Computed values

compound	symmetry	case	theory	net spin moment [μ_B/atom]
TiSTe	P3̄m1, trigonal	lattice fixed to that of MoSTe	PBE+D3(BJ)	0.00
MnFeAs	P4/nmm, tetragonal	under biaxial strain of +1.5% in the (001) plane	PBE	0.00